cubic ScMnNi₄ (F4̄3m), Cu_Ni, 1 in 16
functional: DFT-HSE06
density of states within about 0.4 eV of the Fermi level: 0.462 states/eV per atom
spin polarisation near the Fermi level: -38.14 %
net spin moment of the cell: 22.5 μB
largest spin moment on one atom: 4.342 μB

hexagonal ScGaAlN₃ (P6₃mc), V_Al (q = 0), 36-atom cell, from the pure elements
functional: DFT-r2SCAN
formation energy: 7.87 eV